First-principles data

Pd monomer at an A step (square microfacet) on Rh(111); transition-state theory on r2SCAN+rVV10 with PBEsol's prefactor (remark: this method missed its lab check on barriers; the slab's magnetism may be an artefact; only a scale, as the barrier is under 3 kT); intralayer hop rate per path on the terrace, 400 °C: 1.5e+11 s⁻¹
single magnesium adatom at the B-type step edge, with its triangular microfacet, on silver (111); transition-state theory on RPBE with r2SCAN+rVV10's prefactor (remark: the same calculation in r2SCAN+rVV10 missed its lab check on barriers; only a scale, as the barrier is under 3 kT); intralayer hop rate per path on the terrace, 25 °C: 6.9e+11 s⁻¹; intralayer hop rate per path on the terrace, 100 °C: 8.6e+11 s⁻¹; intralayer hop rate per path on the terrace, 250 °C: 1.1e+12 s⁻¹; intralayer hop rate per path on the terrace, 400 °C: 1.3e+12 s⁻¹